compound  space group  case  method  remark  surface energy γ relative to the bulk crystal and gas-phase H<sub>2</sub> [J/m2]
2H-SiGe  -  (10-10) surface plane, 16.9 Å film, hydrogen-capped  PBE  doubtful: it includes the strain energy of another functional's geometry  0.224
diamond cubic Si  Fd-3m  (001) surface, 5.4 Å film, hydrogen-capped  PBE  doubtful: it includes the strain energy of another functional's geometry  0.413
4H-Ge  -  (0001) surface plane, 13.4 Å film, hydrogen-capped  PBE  -  0.258